With HSE, we obtain for the titanium–oxygen complex (Ti_Si–O_i) in 4H-carborundum (P63mc) (4H polytype, charge +1, spin 1/2, on the quasi-cubic site of Si, about Cs symmetry, nucleus: C with 1 O at 1.37 Å, 2 Si at 1.84 Å and 1 Ti at 2.35 Å, with the most spin) a principal ¹³C hyperfine coupling constant of smallest magnitude of 4.75 MHz, a middle principal component of the carbon-13 HFC tensor (ordered by magnitude) of 7.58 MHz, a largest-magnitude principal value of the ¹³C hyperfine tensor of 171 MHz and a core-polarization contribution to the ¹³C isotropic hyperfine coupling constant of -62.2 MHz.